[r2SCAN] InAs (F-43m) with C replacing 1.56% of the In atoms (2.8×10²⁰ cm⁻³), dopants: neutral and periodic, lattice: undoped r2SCAN+rVV10, site symmetry: -43m (remark: not checked against measurements): mean C nearest-neighbour bond length = 2.145 angstrom, displacement of the C atom from its ideal lattice site = 0.00 angstrom, average bond length of the replaced host atom before doping = 2.634 angstrom
[r2SCAN] F-43m GaAs with [C_Ga] = 1.4×10²¹ cm⁻³ (6.25% of Ga sites), ordered doping, neutral -43m-symmetry centers, lattice parameters constrained to those of the undoped r2SCAN crystal (remark: not checked against measurements): mean C nearest-neighbour bond length = 2.157 angstrom, displacement of the C atom from its ideal lattice site = 0.00 angstrom, average bond length of the replaced host atom before doping = 2.454 angstrom